Simulation summary

tiemannite (HgSe) (-0.5% uniaxial strain along [111]) was studied in DFT-r2SCAN, where its strain energy equals 0.119 meV per atom and its axial stress under uniaxial loading (tensile positive) equals -0.266 GPa.
AlN in Fm-3m (+0.5% biaxial strain in the (001) plane) was studied in DFT-r2SCAN, where its strain energy equals 0.597 meV per atom and its average in-plane normal stress (+ tensile, − compressive) equals 2.519 GPa.
Within PET-OMat-S (machine-learned potential), HfCuSi2 in P4/nmm (+2.4% biaxial strain in the (001) plane, other dimensions held) is found to have a strain energy of 17.03 meV per atom and an average in-plane normal stress (+ tensile, − compressive) of 7.045 GPa.
Within PET-MAD-S 1.6 (machine-learned potential), Y4Te3S4 in C2/m (+1.2% shear strain between [100] and [010]) is found to have a strain energy of 0.300 meV per atom and a shear stress of 0.284 GPa.
In4SbPBi2 in I-4 (+3% biaxial strain in the (001) plane, other dimensions held) was studied in DFT-PBEsol, where its strain energy equals 16.67 meV per atom and its average in-plane normal stress (+ tensile, − compressive) equals 2.483 GPa.
BeAg2GeS4 in I-4 (+3.38% shear strain between [110] and [001]) was studied in DFT-PBEsol, where its strain energy equals 1.858 meV per atom and its shear stress equals 0.928 GPa.
ordered Si0.5Sn0.5 in P6_3mc (-1% biaxial strain in the (0001) plane) was studied in r2SCAN+D3(BJ)+SOC, where its strain energy equals 2.678 meV per atom and its average in-plane normal stress (+ tensile, − compressive) equals -1.625 GPa.
Within DFT-r2SCAN, MgCu2SnSe4 in I-4 (+3% shear strain between [110] and [001]) is found to have a strain energy of 2.161 meV per atom and a shear stress of 0.960 GPa.
Mg4SSe2Te in P-4m2 (+0.8% uniaxial strain along [110]) was studied in PET-OMat-S (machine-learned potential), where its strain energy equals 0.188 meV per atom and its axial stress under uniaxial loading (tensile positive) equals 0.259 GPa.
ZnCN2 in R-3m (-1.6% biaxial strain in the (11-20) plane) was studied in PET-MAD-S 1.6 (machine-learned potential), where its strain energy equals 4.592 meV per atom and its average in-plane normal stress (+ tensile, − compressive) equals -4.441 GPa.
Within CHGNet 0.3.0 (machine-learned potential), ZrTe in P-6m2 (+0.75% uniaxial strain along [11-20]) (remark: doubtful: it relaxed to a cell whose proportions differ from the given one's by over 8%) is found to have a strain energy of 0.286 meV per atom and an axial stress under uniaxial loading (tensile positive) of 0.449 GPa.
Within DFT-r2SCAN, ordered Mg0.25Cd0.75S in P-43m (-2.4% biaxial strain in the (001) plane, other dimensions held) is found to have a strain energy of 11.80 meV per atom and an average in-plane normal stress (+ tensile, − compressive) of -3.362 GPa.
Within PET-OMAD-S (machine-learned potential), Ga2AlP2As in I-4m2 (-2.25% biaxial strain in the (001) plane) is found to have a strain energy of 7.883 meV per atom and an average in-plane normal stress (+ tensile, − compressive) of -2.750 GPa.
Within DFT-r2SCAN, Al2BP3 in P3m1 (-1.5% biaxial strain in the (0001) plane, other dimensions held) is found to have a strain energy of 5.998 meV per atom and an average in-plane normal stress (+ tensile, − compressive) of -3.685 GPa.
V2AlC MAX phase in P6_3/mmc (-3% uniaxial strain along [11-20], other dimensions held) was studied in PET-MAD-S 1.6 (machine-learned potential), where its strain energy equals 11.74 meV per atom and its axial stress under uniaxial loading (tensile positive) equals -11.00 GPa.
alpha-cristobalite SiO2 in P4_12_12 (+1% biaxial strain in the (001) plane) was studied in Tersoff (force field), where its strain energy equals 0.942 meV per atom and its average in-plane normal stress (+ tensile, − compressive) equals 0.991 GPa.